First-principles data

We ran r²SCAN on Mg3Pd12Te (P4/mmm) and found that its Pd 4d PDOS at EF (states/eV/Pd atom) is 0.95, its Te 5s PDOS at EF (states/eV/Te atom) is 0.033 and its Te 5p PDOS at EF (states/eV/Te atom) is 0.71.
We ran r²SCAN on Ca3GeNi3 (Cmcm) and found that its reflectance (λ = 450 nm) is 48 %, its reflectance (λ = 550 nm) is 53 %, its reflectance (λ = 633 nm) is 54 % and its reflectance (λ = 650 nm) is 55 %.
We ran r²SCAN on CoNi3 (Pmm2) and found that its absorptive part ε2 of the interband dielectric function averaged from 800 to 2500 nm is 38.
We ran r²SCAN on Hf2MgPd3 (P-3m1) and found that its real part ε1 of the complex permittivity for 633 nm light is -3.8 and its dielectric loss factor ε″ at 633 nm wavelength is 6.8.